## AgCoF4 [P21/c]
r2SCAN+U shifted to the HSE06 gap results
direct absorption at 589 nm: 45 per μm

## K2Fe(AsO4)2 [P-3]
r2SCAN+U shifted to the HSE06 gap results
direct absorption at 589 nm: 14 per μm

## ZrIBr2 [Ama2]
r2SCAN+rVV10 shifted to the HSE06 gap results
direct absorption at 589 nm: 19 per μm

## Zn2RuCl8 [P-1]
r2SCAN+rVV10 shifted to the HSE06 gap results
direct absorption at 589 nm: 12 per μm

## PoS2 [C2/m]
r2SCAN shifted to the HSE06 gap + spin-orbit coupling results
direct absorption at 589 nm: 28 per μm

## Ba2TaO3N [Cmcm]
r2SCAN shifted to the HSE06 gap results
direct absorption at 589 nm: 4.4 per μm

## RbNpSe2 [R-3m]
r2SCAN+rVV10 shifted to the HSE06 gap results
direct absorption at 589 nm: 11 per μm

## BaSnOTe [Pnma]
r2SCAN+rVV10 shifted to the HSE06 gap results
direct absorption at 589 nm: 9.8 per μm